Computed values

According to DFT-PBEsol, a substitutional B impurity at the Si site (B_Si) (site 2 of 2) in SnGeSi2O8 (space group #1) (site fraction 1/4) has a cell spin magnetic moment of 1 μB and a highest spin magnetic moment among all atomic sites of 0.342 μB.

At the DFT-PBE level, a substitutional B impurity at the C site (B_C) (next to 3 Hf and 3 W) in Hf3WAl2C2 (space group #156) (site fraction 1/8) (remark: doubtful: it includes the strain energy of another functional's geometry) shows an energy of substitution of 0.20 eV.

At the DFT-PBE level, VCoNiSi3 (space group R3m) (remark: doubtful: it includes the strain energy of another functional's geometry) shows an enthalpy of formation of -0.42 eV/atom.

According to PBE0@PBE, LiSiNO (space group Pca21) has a computed widest band gap in the vicinity of the Fermi level of 7.819 eV and a computed E_LUMO − E_HOMO of 7.819 eV.

At the HSE06@PBE level, the (110) surface of zinc-blende SiGe (space group F-43m) (21.8 Å film, hydrogen-capped) shows a VBM depth below vacuum of 4.80 eV.

According to vdW-DF-cx, a substitutional Cu impurity at the Li site (Cu_Li) in LiFeP (space group #129) (with 12.5% copper) has a density of states within about 0.4 eV of the Fermi energy of 0.589 states/eV per atom.

At the DFT-PBEsol level, a neutral Sb vacancy (next to 4 Al) in Ga2Al3As3Sb2 (space group Cm) (30-atom cell, from the pure elements) (remark: doubtful) shows an energy of formation of 2.66 eV.

At the LAK level, MgCdAl3InS8 (space group R3m) (remark: doubtful: it includes the strain energy of another functional's geometry) shows an energy of mixing ΔE_mix (reference states: MgCdIn4S8 and MgCdAl4S8, both in space group F-43m) of 16.08 meV/atom.